A Ga atom (neighbours O at 1.82, 1.82 and 1.86 Å; nearest metal In at 2.82 Å; 1.54 Å from the defect) at an O vacancy (charge +1; the missing O was bonded to 1 In and 2 Ga; nearest metals Ga at 1.5 Å, Ga at 2.1 Å, In at 2.2 Å, Ga at 3.4 Å and Ga at 3.4 Å) in amorphous In-Ga-O with In:Ga = 1:2 was studied in HSE06 on r²SCAN geometries (remark: not checked against measurements; a learned potential made the glass; this method's Ga and In couplings were 30 to 70% too small in two measured radicals; the isotropic part lacks core polarization; this form is never the stable one in HSE06), where its isotropic hyperfine coupling a_iso of gallium-69 equals 799 MHz, its ⁶⁹Ga principal hyperfine coupling (smallest in magnitude) equals 735 MHz, its gallium-69 principal hyperfine parameter A of intermediate magnitude equals 740 MHz and its gallium-69 principal hyperfine parameter A of largest magnitude equals 923 MHz.

Within LAK on r²SCAN geometries, a Ga atom (neighbours O at 1.82, 1.85, 1.86 and 1.88 Å; nearest metal Ga at 2.85 Å; 4.36 Å from the defect) at an O vacancy (charge +1; the missing O was bonded to 1 In, 1 Ga and 1 Zn; nearest metals Ga at 1.8 Å, In at 2.1 Å, Zn at 2.7 Å, Zn at 3.0 Å and Ga at 3.4 Å) in a-InGaZnO4 (remark: not checked against measurements; a learned potential made the glass; the isotropic part lacks core polarization; this form is never the stable one in HSE06) is found to have an isotropic hyperfine coupling a_iso of gallium-69 of 79.2 MHz, a ⁶⁹Ga principal hyperfine coupling (smallest in magnitude) of 74.9 MHz, a gallium-69 principal hyperfine parameter A of intermediate magnitude of 75.7 MHz and a gallium-69 principal hyperfine parameter A of largest magnitude of 87.0 MHz.

A nitrogen–hydrogen defect pair (N_O–H_i) in bixbyite In2O3 (Ia-3) (charge 0, C1 symmetry, local vibrational mode: the highest of 4, mainly a stretch of N-H) was studied in RPBE at r²SCAN's lattice, where its ω_harm equals 3260 cm-1.

The O atom (of those within 4 Å) whose 1s level changes most at an O vacancy holding one H (charge +1) in amorphous In-Ga oxide (In:Ga = 3:1) was studied in LAK ΔSCF on r²SCAN geometries (remark: not checked against measurements; a learned potential made the glass; some sites include a lasting rearrangement of the glass), where its 1σ of the O 1s CLS (N = 12 sites) equals 0.34 eV.

Within DD-r²SCAN, a substitutional gold atom in c-Si (net spin 2 μB at charge +1 and 1 μB at charge 0) (remark: the spin is unsure; such values missed their lab check) is found to have an Eem for electron capture at q = +1 (vertical, if radiative) of 0.83 eV, a vertical absorption energy for exciting an electron from the defect at charge 0 to the conduction band of 1.01 eV, a photon energy of vertical emission on hole capture at charge 0, if radiative of 0.14 eV and a vertical optical ionization energy, hole to the valence band, initial charge state +1 of 0.32 eV.

Within harmonic transition-state theory on rev-vdW-DF2, the reaction Rh(acac)(CO)2* + O* → Rh(acac)(CO)* + CO2* on Rh(111) precovered with 7.6 O per nm² (1.57 nm² cell, acac: acetylacetonate) (remark: this method missed its lab check on clean surfaces' barriers; the layer rearranges into a higher form than its reference, and a lower one may exist; the search may have missed a lower arrangement of the layer; the barrier may be too low, as DFT didn't follow the whole path; DFT didn't follow the whole path; may be too fast, as any rise to the separated fragments isn't counted) is found to have a log10 of the forward rate coefficient in s⁻¹ per surface site at 200 °C, for unit coverages of the reactants of 3.6, a log10 of the forward rate coefficient in s⁻¹ per surface site at 300 °C, for unit coverages of the reactants of 5.4 and a log10 of the forward rate coefficient in s⁻¹ per surface site at 400 °C, for unit coverages of the reactants of 6.6.

F on As's site in zinc-blende GaAs (F-43m) (charge +2, F relaxed off the site, no free-carrier scattering, 1e20 defects/cm³) was studied in HSE06 (partly with r²SCAN force constants) + T-matrix and Boltzmann transport (remark: the same calculation in r2SCAN missed its lab check on dopants that give free carriers; the defect's scattering is probably a little low), where its kL (T = 300 K, boundary scattering length 20 nm) equals 4.98 W/m-K, its kL (T = 300 K, boundary scattering length 100 nm) equals 8.40 W/m-K and its kL (T = 300 K, boundary scattering length 1000 nm) equals 12.8 W/m-K.

Within transition-state theory on rev-vdW-DF2//r²SCAN+rVV10, the reaction HfCp(NMe2)3 → Hf(C5H5)(NMe2)2* + NMe2* (HfCp(NMe2)3 = (cyclopentadienyl)tris(dimethylamido)hafnium) at a full inhibitor layer of benzenethiol (bound by PhSH → C6H5* + S* + ½ H2; 1.9 per nm²) on bare Ru(0001) (1.57 nm² cell, gas at 10 Pa) (remark: not checked against measurements; from a constrained structure, not a true saddle; the inhibitors move aside, over an unknown barrier; the product can fall back, so it assumes a further step that takes 1 s; with estimated vibrations) is found to have a log10 of the net rate per site in s⁻¹ at 150 °C, ignoring competing reactions of -21.1, a log10 of the net rate per site in s⁻¹ at 250 °C, ignoring competing reactions of -20.9 and a log10 of the net rate per site in s⁻¹ at 350 °C, ignoring competing reactions of -20.8.

Within r²SCAN+rVV10//rev-vdW-DF2, CH3CH(CH2)NC(CH3)O on the (0001) surface of cobalt (remark: the same calculation in rev-vdW-DF2 missed its lab check) is found to have a formation energy referenced to gas-phase CH4, NH3, H2O and H2 of 4.21 eV.

Within HSE06 ΔSCF on r²SCAN geometries, the nearest metal to an H on metal at an O vacancy holding one H (charge +1) in amorphous 5:1:6 indium-gallium-zinc oxide (remark: not checked against measurements; a learned potential made the glass; some sites include a lasting rearrangement of the glass) is found to have a site-to-site variation (1σ) in the Zn 2p core-level shift across the 4 sites where the atom in question is Zn of 0.14 eV.

Within r²SCAN on r²SCAN+rVV10 geometries, a free-standing (001) film of 6 cation layers cut from polar orthorhombic (Pca21) HfO2 (polar axis c, 1×2 cell, with 2 × (OH⁻ added on the positive face and H⁺ added on the negative face), doped with 2 Sm for Hf and 1 O vacancy per 52 Å² cell, dopants in the outermost cation layer at the polarization's negative face) (remark: not checked against measurements) is found to have a solution energy (taking up bixbyite Sm2O3 and giving off monoclinic HfO2) of -0.512 eV per Sm.

Within r²SCAN+rVV10 on rescaled PBEsol geometries, cleavage through a sheet of Pd on Fe sites in the (110) plane of Fe (Im-3m) (4.55 Pd per nm² or 1 per 4 primitive cells of the plane, neutral cell, cut between atomic planes 1.97 Å apart) (remark: not checked against measurements) is found to have a change in rigid work of separation per Pd atom relative to the pure crystal of -0.60 eV, a rigid-block cohesive strength estimated at the separation of maximum traction in PBEsol of 32.9 GPa and a peak traction change Δσ_max/σ_max,0 relative to the pure crystal (estimated at the PBEsol peak opening) of -5.7 %.

a free pair of neutral vanadium and cesium atoms (lowest electronic state found, spin-unrestricted) was studied in scalar-relativistic CCSD(T) (remark: less sure, as one determinant describes the pair poorly; unlike r2SCAN's), where its twice the total spin projection (2S_z) at 2.2 Å equals 4, its twice the total spin projection (2S_z) at 2.4 Å equals 4, its twice the total spin projection (2S_z) at 2.6 Å equals 4 and its twice the total spin projection (2S_z) at 2.8 Å equals 4.

the gas-phase dissociative electron attachment e⁻ + SiF4(NHMe2) → SiF3(NHMe2)⁻ (as loosely held pieces) + F was studied in r²SCAN-D4//ωB97X-D3(BJ) (remark: not checked against measurements), where its minimum energy thermochemically required for the reaction at 0 K equals 4.87 eV.

Within transition-state theory on r²SCAN+rVV10, the reaction N-H* + MoCl5 → N-MoCl4* + HCl on non-crystalline Si3N4 with areal densities of 4.3 F and 4.3 NH per square nanometre (1.16 nm² cell, gas at 10 Pa) (remark: this method missed its lab check on sticking probabilities; its edge-sharing tetrahedra may be unusually reactive; one patch of a glass that a learned potential made; the slab has a lower form) is found to have a log10 of the net rate per site in s⁻¹ at 150 °C, ignoring competing reactions of 0.8, a log10 of the net rate per site in s⁻¹ at 250 °C, ignoring competing reactions of 0.5, a log10 of the net rate per site in s⁻¹ at 350 °C, ignoring competing reactions of 0.3 and a log10 of the net rate per site in s⁻¹ at 450 °C, ignoring competing reactions of 0.2.

amorphous Ru50Ta50 with one Ta atom replaced by In (mean over sites) was studied in PBEsol on r²SCAN geometries (remark: not checked against measurements; a learned potential made the glass; only 2 sites gave a value; sites were chosen for an easy hop of the host's atom), where its binding energy to a neighboring Ta vacancy (positive = attractive) equals 0.19 eV and its activation barrier for a jump into an adjacent vacant Ta site equals 0.25 eV.

Within HSE06+rVV10 on r²SCAN+rVV10 geometries, single K atom on freestanding 1T-PtS2 monolayer with two S vacancies at nearest sites on opposite faces (remark: not checked against measurements; the empty opening is metastable) is found to have a through-plane migration barrier across the sheet from the landing site of 3.58 eV.

Within r²SCAN + Boltzmann transport with a constant mean free path, AsMgPt5 (P4/mmm) (r2SCAN structure) (remark: not checked against measurements) is found to have a three-axis average of the transverse orbital MR at a field-mean free path product of 100 T nm of 1.4 %, a three-axis average of the transverse orbital MR at a field-mean free path product of 1000 T nm of 31 %, a longitudinal orbital MR ratio [ρ(B) − ρ(0)]/ρ(0) at Bℓ = 100 T nm, three-axis mean of 0.44 % and a longitudinal orbital MR ratio [ρ(B) − ρ(0)]/ρ(0) at Bℓ = 1000 T nm, three-axis mean of 12 %.

Within r²SCAN+rVV10, polar orthorhombic (Pca21) Hf0.5Zr0.5O2 with La on 12.5% of the cation sites and compensating vacancies on 3.12% of the O sites ((001) film at 0% biaxial strain, one quasi-random Hf14Zr14La4O62 cell, single domain, axis 1 the long one and 3 along the polarization as counted from fluorite) is found to have an electronic (clamped-ion) part of the piezoelectric coefficient e33 of 0.47 C m⁻², an internal-strain term of e33 of -1.02 C m⁻² and an unrelaxed-ion elastic constant C33 of 417 GPa.

The reaction O-H* + MoCl5 → O-MoCl4* + HCl at a full inhibitor layer of (dimethylamino)trimethylsilane (bound by SiMe3(NMe2) + H* → SiC3H9* + C2H7N; 2.5 per nm²) on a-HfO2 slab with 6.7 surface OH per nm² (1.19 nm² cell, gas at 10 Pa) was studied in transition-state theory on r²SCAN+rVV10 (remark: not checked against measurements; a product has no bond to the surface, and might desorb; a surface atom is drawn up, over an unknown barrier; from a constrained structure, not a true saddle; one patch of a glass that a learned potential made; the separated products may be too high; with estimated vibrations), where its log10 of the net rate per site in s⁻¹ at 250 °C, ignoring competing reactions equals -1.3, its log10 of the net rate per site in s⁻¹ at 400 °C, ignoring competing reactions equals -1.5 and its log10 of the net rate per site in s⁻¹ at 550 °C, ignoring competing reactions equals -1.6.

Within r²SCAN+rVV10, WOF4/hydroxylated α-Al2O3(0001), bridging OH density 15.3 nm⁻² (coverage 0.73 per nm², intact) is found to have a surface deformation energy of 0.65 eV, a deformation energy of the adsorbate of 0.48 eV, an interaction energy between the distorted adsorbate and distorted surface of -2.56 eV, a nonlocal dispersion contribution to the adsorption energy of -0.35 eV, a zero-point energy change upon adsorption (ΔZPE) of 0.02 eV and a highest adsorbate harmonic frequency of 1049 cm-1.

Within PBE0-D3(BJ)//ωB97X-D3(BJ), H⁻ production by DEA to gas-phase IrH2Cl with IrHCl as the neutral fragment (remark: not checked against measurements) is found to have a minimum energy thermochemically required for the reaction at 0 K of 2.44 eV.

Within PBE0-D3(BJ)/SMD//B3LYP-D4 with 12 explicit outer waters, the aqueous equilibrium [MoO2F2(OH)(H2O)]⁻ ⇌ [MoO3F2(H2O)]²⁻ + H⁺ (remark: the same calculation in ωB97M-V/SMD missed its lab check; the method's mean absolute error on like measurements is 2.2 log units) is found to have a pK_a at 25 °C of 0.9.

Within DFT (r2SCAN), the Σ59 (7-13)[11-2] symmetric tilt grain boundary in diamond-cubic C is found to have a nearest-neighbour C–C distance of 1.45 Å.